Within r²SCAN, Ca5AuGa4 (P4/mmm) is found to have a real dielectric function ε1(633 nm) of -11 and an imaginary permittivity ε″ at 633 nm of 9.1. Within r²SCAN, WCrIr2 (I4/mmm) is found to have a real dielectric function ε1(633 nm) of 7.7 and an imaginary permittivity ε″ at 633 nm of 32. TaMnFe (Imma) was studied in r²SCAN, where its real dielectric function ε1(633 nm) equals -1.4 and its imaginary permittivity ε″ at 633 nm equals 34. Within r2SCAN+rVV10, Y2InSe (R-3m) is found to have a real dielectric function ε1(633 nm) of -3.4 and an imaginary permittivity ε″ at 633 nm of 16. Within r²SCAN, Ti3FeB7 (Cmcm) is found to have a real dielectric function ε1(633 nm) of 4.4 and an imaginary permittivity ε″ at 633 nm of 21. Within r²SCAN, TiTaGe2As2 (P4mm) is found to have a real dielectric function ε1(633 nm) of 18 and an imaginary permittivity ε″ at 633 nm of 17. Within r²SCAN, Mg7Al3 (C2/m) is found to have a real dielectric function ε1(633 nm) of -35 and an imaginary permittivity ε″ at 633 nm of 20. Li2PdBr5 (Cmcm) was studied in r2SCAN+rVV10, where its real dielectric function ε1(633 nm) equals 2.0 and its imaginary permittivity ε″ at 633 nm equals 7.2. Within r²SCAN, Na2LiAs2 (C2/m) is found to have a real dielectric function ε1(633 nm) of 5.8 and an imaginary permittivity ε″ at 633 nm of 1.6. CaLa3Cu4 (P4/mmm) was studied in r²SCAN, where its real dielectric function ε1(633 nm) equals -0.70 and its imaginary permittivity ε″ at 633 nm equals 12. Within r²SCAN, Rh2AuAl3 (P4/mmm) is found to have a real dielectric function ε1(633 nm) of -8.0 and an imaginary permittivity ε″ at 633 nm of 9.3. Within r²SCAN, LaPdIn2 (Cmcm) is found to have a real dielectric function ε1(633 nm) of -1.8 and an imaginary permittivity ε″ at 633 nm of 25. Within r²SCAN, SmCuCd (P-62m) is found to have a real dielectric function ε1(633 nm) of 0.47 and an imaginary permittivity ε″ at 633 nm of 18. Within r²SCAN, LaScZn17 (R3m) is found to have a real dielectric function ε1(633 nm) of 1.1 and an imaginary permittivity ε″ at 633 nm of 34. Within r²SCAN, Ca4CuZn (P4/mmm) is found to have a real dielectric function ε1(633 nm) of -11 and an imaginary permittivity ε″ at 633 nm of 6.9. Lu2Pd2In (P4/mbm) was studied in r²SCAN, where its real dielectric function ε1(633 nm) equals -5.4 and its imaginary permittivity ε″ at 633 nm equals 12. EuAgTiO4 (Pbcm) was studied in r²SCAN, where its real dielectric function ε1(633 nm) equals 5.7 and its imaginary permittivity ε″ at 633 nm equals 0.87. Within r²SCAN, Zr3N2 (R-3m) is found to have a real dielectric function ε1(633 nm) of -4.3 and an imaginary permittivity ε″ at 633 nm of 17. Within r²SCAN, BaSrCu2As4 (Amm2) is found to have a real dielectric function ε1(633 nm) of 2.3 and an imaginary permittivity ε″ at 633 nm of 7.4. Within r²SCAN, Hf2MnRh (Fm-3m) is found to have a real dielectric function ε1(633 nm) of 4.3 and an imaginary permittivity ε″ at 633 nm of 25. Ag2Au6Sn (C2/m) was studied in r²SCAN, where its real dielectric function ε1(633 nm) equals -16 and its imaginary permittivity ε″ at 633 nm equals 11. Within r²SCAN, Ni2PdGa3 (P4/mmm) is found to have a real dielectric function ε1(633 nm) of 1.3 and an imaginary permittivity ε″ at 633 nm of 9.4. Within r²SCAN, YCuZn (P-62m) is found to have a real dielectric function ε1(633 nm) of -0.09 and an imaginary permittivity ε″ at 633 nm of 13. Within r²SCAN, Cu4Au3 (I4/mmm) is found to have a real dielectric function ε1(633 nm) of -12 and an imaginary permittivity ε″ at 633 nm of 7.7. TiRuAl (Cmcm) was studied in r²SCAN, where its real dielectric function ε1(633 nm) equals 9.6 and its imaginary permittivity ε″ at 633 nm equals 21. Sm9Ga4 (I4/m) was studied in r²SCAN, where its real dielectric function ε1(633 nm) equals -0.74 and its imaginary permittivity ε″ at 633 nm equals 22. YScZn2Sn2 (P63/mmc) was studied in r²SCAN, where its real dielectric function ε1(633 nm) equals 2.4 and its imaginary permittivity ε″ at 633 nm equals 24. LaZn5 (Cmmm) was studied in r²SCAN, where its real dielectric function ε1(633 nm) equals -17 and its imaginary permittivity ε″ at 633 nm equals 27. Within r²SCAN, HfTiPd4 (C2/m) is found to have a real dielectric function ε1(633 nm) of 8.6 and an imaginary permittivity ε″ at 633 nm of 16. Fe2Co3Si (Cmmm) was studied in r²SCAN, where its real dielectric function ε1(633 nm) equals 3.0 and its imaginary permittivity ε″ at 633 nm equals 21. YFe2GeSi (I4mm) was studied in r²SCAN, where its real dielectric function ε1(633 nm) equals -0.12 and its imaginary permittivity ε″ at 633 nm equals 17. MnRh4Ga5 (P4/mmm) was studied in r²SCAN, where its real dielectric function ε1(633 nm) equals 1.0 and its imaginary permittivity ε″ at 633 nm equals 15.